Within r2SCAN+rVV10, a (001)-oriented polar orthorhombic Hf₀.₅Zr₀.₅O₂ film (space group Pca2_1) between two short-circuited TiC(110) electrodes (8 cation planes thick, ordered alloy, rock-salt TiC strained to fit the film, single domain, polarization counted from cubic fluorite, at the interface that the polarization points away from) (remark: not checked against measurements; an electrode reconstructed; an interface reacted; the film reconstructed here) is found to have a Zr(film)–C(electrode) contacts per unit interface area of 3.8 per nm², a min. contact length (film Zr to electrode C) of 2.27 angstrom, an average Zr(film)–C(electrode) bond length of 2.38 angstrom, a Hf(film)–C(electrode) contacts per unit interface area of 3.8 per nm², a min. contact length (film Hf to electrode C) of 2.27 angstrom and an average Hf(film)–C(electrode) bond length of 2.47 angstrom.